HSE12s gives MgBi₂F₁₂ (P-1) a theoretical smallest direct gap of 5.321 eV.
DFT (r2SCAN) predicts that P substituting for O in Ba2OTe (P4/nmm) (1 in 8) has a net spin moment of the cell of 1 μB and a largest spin moment on one atom of 0.314 μB.
PET-OMat-S+D3(BJ) (machine-learned potential) gives a two-dimensional structure of TiGeTe₆ (C2/m) (1 layer) a formation energy of -0.2 eV/atom.
DFT (PBEsol) predicts that a (100)-oriented slab of W₅Mo₄ (about 9 Å thick, with Co for the outermost W) has a work function of 4.3 eV.
hybrid DFT (HSE06) predicts that the (110) Ba₅Zn₄Ga surface (P4/mmm) (5.6 Å film) has a theoretical band gap of 0.0 eV.
hybrid DFT (HSE06) gives the (110) MgAgSn surface (I4/mmm) (6.8 Å film) a theoretical band gap of 0.0 eV.
DFT (r2SCAN) gives the (100) YTi₂Rh₂ surface (I4/mmm) (4.2 Å film) a surface energy of 1.7 J/m2.
HSE03 gives a two-dimensional structure of ZrTi₂Sn₂Se₁₀ an ionization potential of 6.0 eV.
DFT (r2SCAN) predicts that a neutral Zr vacancy in Zr6NO (P-31c) (32-atom cell) has a density of states within about 0.4 eV of the Fermi level of 0.709 states/eV per atom.
rev-vdW-DF2 predicts that the (10-10) TiPo surface (P6₃/mmc) (6.4 Å film) (remark: doubtful: it includes the strain energy of another functional's geometry) has a surface energy of 0.3 J/m2.
DFT (PBEsol) gives Ti₃Ir (Fm-3m) a density of states within about 0.4 eV of the Fermi level of 1.424 states/eV per atom.
DFT (LDA) predicts that a neutral lanthanum-site vacancy (7-fold site) in La₃InSn₃ (P-1) (28-atom cell) has a density of states within about 0.4 eV of the Fermi level of 0.661 states/eV per atom.
DFT (PBEsol) gives the (100) NpAsS surface (P4/nmm) (7.6 Å film) a mean distance to the nearest neighbour of 2.623 Å, a distance between the film's outermost nuclei of 5.813 Å and a shortest distance between two atoms of 2.599 Å.
TASK gives AgCu6 (I4/mmm) a density of states within about 0.4 eV of the Fermi level of 0.262 states/eV per atom.
optB86b-vdW predicts that zinc replacing aluminum (site 1 of 2) in Al₄AsSb₃ (I-42m) (1 in 16) (remark: doubtful: it includes the strain energy of another functional's geometry) has a substitution energy of 0.7 eV.
DFT (PBEsol) predicts that rhenium replacing tungsten (next to 4 Mo and 4 W) in NbW₂Mo (F-43m) (1 in 16) has a substitution energy of -0.2 eV.
DFT (PBEsol) gives a neutral chlorine-site vacancy in a sheet of CoAlCl₆ (32-atom cell) (remark: doubtful) an ionization potential of 5.6 eV.
DFT (PBEsol) gives the (100) BaCuPS₄ surface (I-4) (16.9 Å film) an electron affinity of 2.9 eV.
PBEsol+DMFT predicts that a neutral O vacancy (next to 1 Al and 1 Mo) in Sr3Al2MoO9 (P-3m1) (45-atom cell) has a largest lasting moment of a d shell in the paramagnet of 0.807 μB and a largest instantaneous moment of a d shell of 1.649 μB.
hybrid DFT (HSE06) gives a neutral tellurium-site vacancy (site 6 of 6) in Cd₂HgZn₃Te₆ (Pm) (24-atom cell) a theoretical widest gap near the Fermi level of 1.722 eV and a theoretical gap between filled and empty levels of 1.722 eV.
DFT (PBEsol) gives the (110) Co₅Pd surface (P4/mmm) (3.6 Å film) a surface energy of 2.5 J/m2.
DFT (r2SCAN) predicts that Be substituting for In (site 2 of 2) in bixbyite In2O3 (Ia-3) (1 in 16) has a net spin moment of the cell of 1 μB and a largest spin moment on one atom of 0.302 μB.
hybrid DFT (HSE06) predicts that LaScTa2O8 (P2) has a density of 7.280 g/cm³, a mean distance to the nearest neighbour of 1.975 Å, a lattice constant a of 5.094 Å, a lattice constant b of 5.731 Å, a lattice constant c of 5.279 Å and a β of the conventional cell of 94.25 °.
hybrid DFT (HSE06) gives the (10-11) CaSn₂Bi₂ surface (R-3m) (11.6 Å film) a work function of 4.3 eV.
hybrid DFT (HSE06) gives carbon replacing boron in LuFe₄B (P6/mmm) (1 in 6) a net spin moment of the cell of 55.55 μB and a largest spin moment on one atom of 2.958 μB.
DFT (r2SCAN) gives the (010) Sr₂Pt₂In surface (C2/c) (8.9 Å film) a work function of 3.1 eV.
As measured, the (001) surface of Ta (Im-3m) has a work function of 4.15 eV (single crystal, (001) face). DFT (r2SCAN) predicts that the (001) body-centered cubic Ta surface (11.5 Å film) has a work function of 3.8 eV.
hybrid DFT (HSE06) predicts that hafnium replacing tantalum in Ta₂WMo₂Si₃ (C2/c) (1 in 8) has a substitution energy of -0.1 eV.
DFT (r2SCAN) gives TaPt2Se3Te3 (Cm) a lattice constant a of 19.16 Å, a lattice constant b of 3.781 Å, a lattice constant c of 6.600 Å, a density of 8.274 g/cm³, a mean distance to the nearest neighbour of 2.577 Å and a β of the conventional cell of 90.37 °.
DFT (PBEsol) gives a (001)-oriented slab of Sc₂TaNbGe₂ (about 15 Å thick, with Ti for the outermost Sc) a density of states within about 0.2 eV of the Fermi level of 1.081 states/eV per atom, a spin polarisation near the Fermi level of 14.65 % and a largest spin moment on one atom of 0.437 μB.
SCAN+rVV10 predicts that Ga₅BAs₆ (Pm) has an onset of strong absorption (10 per μm) of 2.070 eV, a reflectance at 589 nm of 38.60 %, a refractive index at 589 nm of 4.215, an extinction coefficient at 589 nm of 0.514, a refractive index at 193 nm of 1.320 and an extinction coefficient at 193 nm of 2.743.
MACE-MPA-0 (machine-learned potential) predicts that MgTiTa (P4/nmm) has a formation energy of 0.1 eV/atom.